DFT results

InAlCTe (space group R3m), neutral Te vacancy, 28-atom cell by vdW-DF2 -> density of states within about 0.4 eV of the Fermi level 0.196 states/eV per atom
AuGa (space group No. 62) by DFT-PBE -> density of states within about 0.2 eV of the Fermi level 0.264 states/eV per atom
WMoO6 (space group No. 6), isolated sheet, 1 layer thick by HSE06@PBE (remark: doubtful) -> electron affinity 6.6 eV
NbW3S8 (space group No. 25), neutral S vacancy (V_S) (site 3 of 4), supercell of 24 atoms by rev-vdW-DF2 -> density of states within about 0.4 eV of the Fermi level 0.226 states/eV per atom
AgLi5AlSn (space group No. 160), substitutional Mg impurity at the Ag site (Mg_Ag), 1 out of 4 by PBE+D3(BJ) (remark: doubtful: it includes the strain energy of another functional's geometry) -> substitution energy 0.1 eV
YSc3AlN5 (space group Cm), neutral N vacancy (next to 4 Sc and 2 Y), 50-atom cell, from the pure elements by MACE-MPA-0 (machine-learned potential) -> defect formation energy 2.9 eV
In4Te2SeS (space group No. 6), isolated sheet, thickness of 2 layers by PBE+D3(BJ) -> ionization potential 5.3 eV
SnSb2S2Te2 (space group R3m), sheet, 1 layer by rev-vdW-DF2 (remark: doubtful) -> ionization potential 4.7 eV